Calculated properties

orthorhombic MoNb2N3 (space group Immm) | PBE | density of states within about 0.2 eV of the Fermi level: 0.576 states/eV per atom
trigonal Sn2SrSb2 (space group P-3m1) | optB88-vdW | density of states within about 0.2 eV of the Fermi level: 0.461 states/eV per atom
hcp hafnium metal | PBEsol | density of states within about 0.2 eV of the Fermi level: 0.811 states/eV per atom | mean Fermi velocity: 3.914 10⁵ m/s
cubic Ti2Ni (space group Fm-3m) | PBE | density of states within about 0.2 eV of the Fermi level: 1.864 states/eV per atom
Hf2S (space group P63/mmc), at 12 GPa | PBE (remark: doubtful: the average over energy may be far from the value at the Fermi level itself, and can even change the other way) | density of states within about 0.2 eV of the Fermi level: 0.399 states/eV per atom
IrNiSi2 (space group Pmn21) | PBE | density of states within about 0.2 eV of the Fermi level: 0.180 states/eV per atom
CdMg2Sb2 (space group P-3m1) | PW91 | density of states within about 0.2 eV of the Fermi level: 0.188 states/eV per atom | shear modulus (Hill average): 5.64 GPa | Young's modulus (Hill average): 16.20 GPa | elastic constant C11: 58.33 GPa | elastic constant C12: 44.25 GPa | elastic constant C13: 26.18 GPa
monoclinic PdPt3GeSi3 (space group Pm), +2% uniaxial strain along [010], other dimensions held | PBEsol | density of states within about 0.2 eV of the Fermi level: 0.245 states/eV per atom | energy relative to the unstrained cell: 4.265 meV/atom | uniaxial stress, positive in tension: 4.596 GPa
orthorhombic Si3CGe2 (space group Imm2), +2% uniaxial strain along [010] | r2SCAN | density of states within about 0.2 eV of the Fermi level: 0.069 states/eV per atom
rhombohedral VNbTi2N4 (space group R3m) | BLYP | density of states within about 0.2 eV of the Fermi level: 0.506 states/eV per atom
ε-SnCu3 (space group Pmmn), +3.6% biaxial strain in the (001) plane, other dimensions held | PBEsol | density of states within about 0.2 eV of the Fermi level: 0.271 states/eV per atom | mean in-plane stress, positive in tension: 8.526 GPa
cubic RuNbLaKO6 (space group F-43m), +3% uniaxial strain along [111], other dimensions held | PBEsol (remark: doubtful) | density of states within about 0.2 eV of the Fermi level: 0.343 states/eV per atom | spin polarisation near the Fermi level: -61.25 % | largest spin moment on one atom: 0.713 μB
cubic NiPtSi (space group F-43m) | PBE | density of states within about 0.2 eV of the Fermi level: 0.547 states/eV per atom | mean Fermi velocity: 5.403 10⁵ m/s
orthorhombic Ti3TaSi4 (space group Pmmm) | WC | density of states within about 0.2 eV of the Fermi level: 0.579 states/eV per atom
FeB-type NiY, +2.25% biaxial strain in the (100) plane, other dimensions held | PBEsol | density of states within about 0.2 eV of the Fermi level: 0.771 states/eV per atom | energy relative to the unstrained cell: 11.05 meV/atom | mean in-plane stress, positive in tension: 3.978 GPa
trigonal ReSSe (space group P-3m1) | PBE+D3(BJ) | density of states within about 0.2 eV of the Fermi level: 0.640 states/eV per atom | shear modulus (Hill average): 30.51 GPa | Young's modulus (Hill average): 77.24 GPa | elastic constant C11: 125.5 GPa | elastic constant C12: 4.44 GPa | elastic constant C13: 40.87 GPa